DFT results

| Compound | Symmetry | Case | Method | Remark | Cell spin magnetic moment [μB] | Largest on-site spin moment [μB] |
|---|---|---|---|---|---|---|
| MoSeTe | P-6m2 | Nb substituting for Mo (next to 3 Se and 3 Te), 25% Nb | rev-vdW-DF2 | doubtful: the moment doesn't fit the electron count, so bands are partly filled on this k-mesh | 0.562 | 0.303 |